Simulation summary

We ran r²SCAN on tetragonal AuAgCaSi2 in I-4m2 and found that its field gradient Vzz (Ca) is 0.43 ×10²¹ V/m², its field gradient's asymmetry (Ca) is 0.00, its quadrupole coupling size (Ca) is 0.426 MHz, its highest NQR line (Ca) is 0.091 MHz, its field gradient Vzz (Ag) is -1.52 ×10²¹ V/m² and its field gradient's asymmetry (Ag) is 0.00.

When MgAlF5 in Immm is calculated with r²SCAN, the field gradient Vzz (Mg) is -3.17 ×10²¹ V/m², the field gradient's asymmetry (Mg) is 0.62, the quadrupole coupling size (Mg) is 15.3 MHz, the highest NQR line (Mg) is 4.30 MHz, the field gradient Vzz (Al) is -0.77 ×10²¹ V/m² and the field gradient's asymmetry (Al) is 0.02.

We ran r²SCAN on monoclinic Cr2InTlO8 in C2/m and found that its field gradient Vzz (Cr) is 1.19 ×10²¹ V/m², its field gradient's asymmetry (Cr) is 0.77, its quadrupole coupling size (Cr) is 4.31 MHz and its highest NQR line (Cr) is 2.36 MHz.

We ran r²SCAN on Zr4GaC2 in Cmcm and found that its field gradient Vzz (Ga) is 3.64 ×10²¹ V/m², its field gradient's asymmetry (Ga) is 0.12, its quadrupole coupling size (Ga) is 15.0 MHz, its highest NQR line (Ga) is 7.53 MHz, its field gradient Vzz (C) is 0.32 ×10²¹ V/m² and its field gradient's asymmetry (C) is 0.87.

When orthorhombic AlPtPd in Pnma is calculated with r²SCAN, the field gradient Vzz (Pd) is 3.70 ×10²¹ V/m², the field gradient's asymmetry (Pd) is 0.31, the quadrupole coupling size (Pd) is 59.0 MHz, the highest NQR line (Pd) is 17.4 MHz, the field gradient Vzz (Al) is 1.77 ×10²¹ V/m² and the field gradient's asymmetry (Al) is 0.09.

We ran r²SCAN on cubic Cu4MgNd in F-43m and found that its field gradient Vzz (Nd) is 0.00 ×10²¹ V/m², its field gradient Vzz (Mg) is 0.00 ×10²¹ V/m², its field gradient Vzz (Cu) is -4.19 ×10²¹ V/m², its field gradient's asymmetry (Cu) is 0.00, its quadrupole coupling size (Cu) is 22.3 MHz and its highest NQR line (Cu) is 11.1 MHz.

When monoclinic NbLiO2F2 in P2_1/c is calculated with r²SCAN, the field gradient Vzz (Li) is 0.036 ×10²¹ V/m², the field gradient's asymmetry (Li) is 0.81, the quadrupole coupling size (Li) is 0.035 MHz, the highest NQR line (Li) is 0.019 MHz, the field gradient Vzz (Nb) is -5.11 ×10²¹ V/m² and the field gradient's asymmetry (Nb) is 0.55.

When UPSe in P4/nmm is calculated with r²SCAN, the field gradient Vzz (P) is -12.5 ×10²¹ V/m², the field gradient's asymmetry (P) is 0.00, the field gradient Vzz (Se) is -1.81 ×10²¹ V/m² and the field gradient's asymmetry (Se) is 0.00.

When CuCo2Fe3(PO4)6 in P1 is calculated with r2SCAN+U, the field gradient Vzz (Cu) is 1.55 ×10²¹ V/m², the field gradient's asymmetry (Cu) is 0.50, the quadrupole coupling size (Cu) is 8.24 MHz and the highest NQR line (Cu) is 4.29 MHz.

We ran r²SCAN on rhombohedral Rh3Tl2KF12 in R-3m and found that its field gradient Vzz (Rh) is -9.83 ×10²¹ V/m² and its field gradient's asymmetry (Rh) is 0.03.

When Y2Rh5Zn2Sb in P4/mbm is calculated with r²SCAN, the field gradient Vzz (Y) is -5.32 ×10²¹ V/m², the field gradient's asymmetry (Y) is 0.04, the field gradient Vzz (Zn) is -4.87 ×10²¹ V/m², the field gradient's asymmetry (Zn) is 0.10, the quadrupole coupling size (Zn) is 14.4 MHz and the highest NQR line (Zn) is 4.30 MHz.

We ran r²SCAN on MgNb3Ir4 in P4/mmm and found that its field gradient Vzz (Mg) is -0.05 ×10²¹ V/m², its field gradient's asymmetry (Mg) is 0.00, its quadrupole coupling size (Mg) is 0.242 MHz and its highest NQR line (Mg) is 0.073 MHz.

We ran r²SCAN on monoclinic TaZrYN3 in P2_1/m and found that its field gradient Vzz (Ta) is 5.96 ×10²¹ V/m², its field gradient's asymmetry (Ta) is 0.85, its quadrupole coupling size (Ta) is 457 MHz and its highest NQR line (Ta) is 90.3 MHz.

We ran r2SCAN+U on monoclinic RbFeS2O8 in C2/m and found that its field gradient Vzz (S) is -2.83 ×10²¹ V/m², its field gradient's asymmetry (S) is 0.20, its quadrupole coupling size (S) is 4.75 MHz and its highest NQR line (S) is 2.39 MHz.

When triclinic CuCo2As2O8 in P-1 is calculated with r2SCAN+U, the field gradient Vzz (Cu) is -11.0 ×10²¹ V/m², the field gradient's asymmetry (Cu) is 0.09, the quadrupole coupling size (Cu) is 58.4 MHz, the highest NQR line (Cu) is 29.2 MHz, the field gradient Vzz (Co) is -6.60 ×10²¹ V/m² and the field gradient's asymmetry (Co) is 0.35.

When rhombohedral ordered PbTe0.5S0.5 in R-3m is calculated with r2SCAN+rVV10, the field gradient Vzz (Pb) is -0.57 ×10²¹ V/m², the field gradient's asymmetry (Pb) is 0.00, the field gradient Vzz (Te) is 7.28 ×10²¹ V/m², the field gradient's asymmetry (Te) is 0.00, the field gradient Vzz (S) is -2.20 ×10²¹ V/m² and the field gradient's asymmetry (S) is 0.00.

When tetragonal SnAg2Ca5 in I4/mcm is calculated with r²SCAN, the field gradient Vzz (Ag) is -4.64 ×10²¹ V/m², the field gradient's asymmetry (Ag) is 0.14, the field gradient Vzz (Sn) is 3.16 ×10²¹ V/m² and the field gradient's asymmetry (Sn) is 0.00.

When tetragonal Al4RhNi3 in P4/mmm is calculated with r²SCAN, the field gradient Vzz (Rh) is 3.51 ×10²¹ V/m² and the field gradient's asymmetry (Rh) is 0.00.

We ran r²SCAN on Hf4NiP in P4/mcc and found that its field gradient Vzz (Hf) is 7.92 ×10²¹ V/m², its field gradient's asymmetry (Hf) is 0.18, its quadrupole coupling size (Hf) is 646 MHz, its highest NQR line (Hf) is 138 MHz, its field gradient Vzz (Ni) is 3.16 ×10²¹ V/m² and its field gradient's asymmetry (Ni) is 0.00.

When Na3Mn4F12 in Im-3 is calculated with r2SCAN+U, the field gradient Vzz (Na) is 1.90 ×10²¹ V/m², the field gradient's asymmetry (Na) is 0.27, the quadrupole coupling size (Na) is 4.77 MHz, the highest NQR line (Na) is 2.41 MHz, the field gradient Vzz (Mn) is 1.22 ×10²¹ V/m² and the field gradient's asymmetry (Mn) is 0.00.

When rhombohedral NpRh3Tl3S8 in R-3m is calculated with r²SCAN, the field gradient Vzz (Tl) is -8.98 ×10²¹ V/m², the field gradient's asymmetry (Tl) is 0.41, the field gradient Vzz (Rh) is -2.89 ×10²¹ V/m² and the field gradient's asymmetry (Rh) is 0.45.

We ran r2SCAN+rVV10 on monoclinic InKCsCl3 in C2/m and found that its field gradient Vzz (Cs) is 8.85 ×10²¹ V/m², its field gradient's asymmetry (Cs) is 0.85, its quadrupole coupling size (Cs) is 0.734 MHz, its highest NQR line (Cs) is 0.145 MHz, its field gradient Vzz (K) is 1.14 ×10²¹ V/m² and its field gradient's asymmetry (K) is 0.57.

When monoclinic V5Ti in C2/m is calculated with r²SCAN, the field gradient Vzz (Ti) is -2.02 ×10²¹ V/m², the field gradient's asymmetry (Ti) is 0.45, the quadrupole coupling size (Ti) is 12.1 MHz and the highest NQR line (Ti) is 2.54 MHz.

When CaAc2InN in P4/mmm is calculated with r2SCAN+rVV10, the field gradient Vzz (In) is -0.31 ×10²¹ V/m², the field gradient's asymmetry (In) is 0.00, the quadrupole coupling size (In) is 5.75 MHz, the highest NQR line (In) is 0.958 MHz, the field gradient Vzz (N) is 1.99 ×10²¹ V/m² and the field gradient's asymmetry (N) is 0.00.